Computed values

formula	symmetry	case	functional	result
CrB-type YSi	-	uniaxial strain ε = -1.6% along [100]	PET-OMat-S (machine-learned potential)	E<sub>strained</sub> − E<sub>unstrained</sub> 1.935 meV per atom; uniaxial stress (tension positive) -1.771 GPa
ZrS3	P21/m	+1% uniaxial strain along [100]	r2SCAN+D3(BJ)	E<sub>strained</sub> − E<sub>unstrained</sub> 0.661 meV per atom; uniaxial stress (tension positive) 1.006 GPa
Na2CdSTe	P3m1	+1.12% shear strain between [1-100] and [0001]	MACE-MPA-0 (machine-learned potential)	E<sub>strained</sub> − E<sub>unstrained</sub> 0.116 meV per atom; σ<sub>shear</sub> 0.121 GPa
tetragonal In<sub>2</sub>GeTe	I-42d	(001) biaxial strain, ε = +0.8%	PET-MAD-S 1.6 (machine-learned potential)	E<sub>strained</sub> − E<sub>unstrained</sub> 0.719 meV per atom; mean biaxial stress (tension positive) 0.446 GPa
CaO	-	ε = +3% along [110], all other strain components zero	DFT-LDA	E<sub>strained</sub> − E<sub>unstrained</sub> 8.143 meV per atom; uniaxial stress (tension positive) 6.746 GPa
orthorhombic Pb<sub>3</sub>BaS<sub>4</sub>	Cmmm	uniaxial strain ε = -1.6% along [010]	DFT (PBEsol)	E<sub>strained</sub> − E<sub>unstrained</sub> 3.086 meV per atom; uniaxial stress (tension positive) -2.348 GPa
monoclinic In<sub>2</sub>Si<sub>2</sub>O<sub>7</sub>	C2/m	uniaxial strain ε = +1% along [001]	SOGGA	E<sub>strained</sub> − E<sub>unstrained</sub> 0.485 meV per atom; uniaxial stress (tension positive) 1.446 GPa
orthorhombic ordered Sn<sub>0.5</sub>Si<sub>0.5</sub>O<sub>2</sub>	Cmmm	uniaxial strain ε = +2% along [001]	r2SCAN meta-GGA	E<sub>strained</sub> − E<sub>unstrained</sub> 4.631 meV per atom; uniaxial stress (tension positive) 7.526 GPa